1. In₂La₂O₂SSe₃, ultrathin sheet: DFT-PBE mean distance to the nearest neighbour 2.527 Å, height between the outermost atoms 12.50 Å, lattice constant a 3.935 Å, mean distance from the In site to its first shell of neighbours 2.774 Å
2. C₅TaZr₄ (I4/mmm, tetragonal), +1.6% [100] uniaxial strain, lateral dimensions fixed: DFT-PBEsol mean distance to the nearest neighbour 2.279 Å, shortest distance from C to its first shell of neighbours 2.216 Å, longest distance from C to its first shell of neighbours 2.388 Å
3. Pb4ZnSe5 (I4/mmm), on the lattice of Pb4SnSe5: DFT-PBEsol mean distance to the nearest neighbour 2.772 Å, mean distance from the Zn site to its 6 nearest neighbours 2.860 Å
4. CdCl₂ (R3̄m, rhombohedral), +4.5% biaxial strain parallel to (0001), zero out-of-plane strain: PBE+D3(BJ) mean distance to the nearest neighbour 2.698 Å, shortest distance from Cl to its first shell of neighbours 2.698 Å, longest distance from Cl to its first shell of neighbours 2.698 Å
5. CaCl2 (Fm-3m), +3% biaxial strain in the (001) plane, other dimensions held: DFT-PBEsol mean distance to the nearest neighbour 2.926 Å, shortest distance from Cl to its first shell of neighbours 2.926 Å, longest distance from Cl to its first shell of neighbours 2.926 Å
6. AsSbSc₂Se₃Te₃, ultrathin sheet: DFT-PBEsol mean distance to the nearest neighbour 2.707 Å, height between the outermost atoms 6.889 Å, lattice constant a 3.988 Å, lattice constant b 6.915 Å, mean distance from the Sc site to its 6 nearest neighbours 2.852 Å
7. Ga2AlN3 (P3m1), +4.5% biaxial strain in the (0001) plane, other dimensions held: DFT-PBEsol mean distance to the nearest neighbour 1.956 Å, shortest distance from Ga to its first shell of neighbours 1.971 Å, longest distance from Ga to its first shell of neighbours 2.007 Å
8. MgSnO2 (P4mm), on the lattice of CdSnO2: PBE+D3(BJ) mean distance to the nearest neighbour 2.086 Å, mean distance from the Mg site to its 4 nearest neighbours 2.030 Å
9. MoO₆W (P4cc, tetragonal), +1% biaxial strain parallel to (001), zero out-of-plane strain: DFT-PBEsol mean distance to the nearest neighbour 1.817 Å, shortest distance from O to its first shell of neighbours 1.716 Å, longest distance from O to its first shell of neighbours 1.904 Å
10. Zr2SeTe3 (P3m1), on the lattice of Mo2SeTe3: PBE+D3(BJ) mean distance to the nearest neighbour 2.781 Å, mean distance from the Zr site to its 6 nearest neighbours 2.805 Å
11. B₂Co₂NiPt (Cm, monoclinic), same cell size and shape as MnCo₂NiB₂: DFT-PBEsol mean distance to the nearest neighbour 2.080 Å, mean distance from the Pt site to its 15 nearest neighbours 2.453 Å
12. AlGaNP (Cm, monoclinic), -3% biaxial strain parallel to (010), zero out-of-plane strain: DFT-PBEsol mean distance to the nearest neighbour 2.019 Å, shortest distance from Ga to its first shell of neighbours 1.956 Å, longest distance from Ga to its first shell of neighbours 2.228 Å
13. Zr3NiSi4 (Pm), on the lattice of Zr3TiSi4: DFT-PBEsol mean distance to the nearest neighbour 2.520 Å, mean distance from the Ni site to its 7 nearest neighbours 2.670 Å
14. Co₆Fe₅Pt (Pmmm, orthorhombic), +5.4% [100]/[001] shear strain: DFT (LDA) mean distance to the nearest neighbour 2.341 Å, shortest distance from Fe to its first shell of neighbours 2.294 Å, longest distance from Fe to its first shell of neighbours 2.903 Å
15. MgO₆Zn₅ (R3, rhombohedral), +3% biaxial strain parallel to (101̄0), zero out-of-plane strain: DFT-PBEsol mean distance to the nearest neighbour 2.009 Å, shortest distance from Mg to its first shell of neighbours 2.006 Å, longest distance from Mg to its first shell of neighbours 2.020 Å
16. AuGaSSe (R3m, rhombohedral), same cell size and shape as InGaSSe: PBE+D3(BJ) mean distance to the nearest neighbour 2.462 Å, mean distance from the Au site to its 4 nearest neighbours 2.504 Å
17. Sn2SSe (Pmm2), on the lattice of Pb2SSe: DFT-PBE mean distance to the nearest neighbour 2.848 Å, mean distance from the Sn site to its 6 nearest neighbours 3.078 Å
18. beta′-AgZn (Pm-3m), +1.5% shear strain between [001] and [110]: DFT (r2SCAN) mean distance to the nearest neighbour 2.702 Å, shortest distance from Zn to its first shell of neighbours 2.702 Å, longest distance from Zn to its first shell of neighbours 2.740 Å
19. GeSb₂SeTe₃, ultrathin sheet, in-plane strain: +3%, biaxial: DFT-PBEsol mean distance to the nearest neighbour 2.946 Å, height between the outermost atoms 10.32 Å, shortest distance from Te to its first shell of neighbours 2.821 Å, longest distance from Te to its first shell of neighbours 3.224 Å
20. PtSnTe₄, ultrathin sheet: DFT (r2SCAN) mean distance to the nearest neighbour 2.745 Å, height between the outermost atoms 3.290 Å, lattice constant a 4.050 Å, lattice constant b 7.017 Å, mean distance from the Te site to its 3 nearest neighbours 2.818 Å
21. Mg3Zn5O8 (P3m1), +1.5% shear strain between [11-20] and [0001]: DFT-PBEsol mean distance to the nearest neighbour 1.970 Å, shortest distance from O to its first shell of neighbours 1.961 Å, longest distance from O to its first shell of neighbours 1.989 Å
22. BaNb₂O₆Sr (Fm3̄m, cubic), +1.5% biaxial strain parallel to (001), zero out-of-plane strain: DFT (LDA) mean distance to the nearest neighbour 2.190 Å, shortest distance from Nb to its first shell of neighbours 2.007 Å, longest distance from Nb to its first shell of neighbours 2.037 Å
23. SeTeTi (P3m1, trigonal), same cell size and shape as PdTeSe: rev-vdW-DF2 mean distance to the nearest neighbour 2.609 Å, mean distance from the Ti site to its 6 nearest neighbours 2.647 Å
24. Rb2CrF6 (Fm-3m), +3% biaxial strain in the (001) plane, other dimensions held: DFT-PBEsol mean distance to the nearest neighbour 2.104 Å, shortest distance from Rb to its first shell of neighbours 3.059 Å, longest distance from Rb to its first shell of neighbours 3.098 Å
25. YScIn2N4 (Pm), +3% biaxial strain in the (001) plane, other dimensions held: DFT (r2SCAN) mean distance to the nearest neighbour 2.357 Å, shortest distance from In to its first shell of neighbours 2.335 Å, longest distance from In to its first shell of neighbours 2.455 Å
26. GeO₈Si₂Sn (P3, trigonal), +2.4% biaxial strain parallel to (0001), zero out-of-plane strain: DFT (r2SCAN) mean distance to the nearest neighbour 1.651 Å, shortest distance from Ge to its first shell of neighbours 1.723 Å, longest distance from Ge to its first shell of neighbours 1.735 Å
27. Ni4SiGe3 (P21/m), +1.6% biaxial strain in the (010) plane, other dimensions held: DFT (LDA) mean distance to the nearest neighbour 2.307 Å, shortest distance from Ni to its first shell of neighbours 2.270 Å, longest distance from Ni to its first shell of neighbours 2.807 Å
28. TiIrO4 (Cmmm), +5.4% shear strain between [010] and [100]: DFT-PBE mean distance to the nearest neighbour 1.989 Å, shortest distance from O to its first shell of neighbours 1.987 Å, longest distance from O to its first shell of neighbours 2.001 Å
29. OSn, ultrathin sheet, in-plane strain: -0.8%, biaxial: DFT-PBEsol mean distance to the nearest neighbour 2.133 Å, height between the outermost atoms 2.691 Å, shortest distance from Sn to its first shell of neighbours 2.133 Å
30. Cu₅Zn₈ (I4̄3m, cubic), +1% biaxial strain parallel to (001), zero out-of-plane strain: DFT-PBE mean distance to the nearest neighbour 2.562 Å, shortest distance from Cu to its first shell of neighbours 2.552 Å, longest distance from Cu to its first shell of neighbours 2.856 Å
31. AuIn₃ (Immm, orthorhombic), same cell size and shape as CuIn₃: DFT-PBEsol mean distance to the nearest neighbour 2.821 Å, mean distance from the Au site to its 10 nearest neighbours 2.879 Å
32. CHfNTi (P4/mmm, tetragonal), +1.5% biaxial strain parallel to (001), zero out-of-plane strain: DFT-PBE mean distance to the nearest neighbour 2.252 Å, shortest distance from Ti to its first shell of neighbours 2.252 Å, longest distance from Ti to its first shell of neighbours 2.252 Å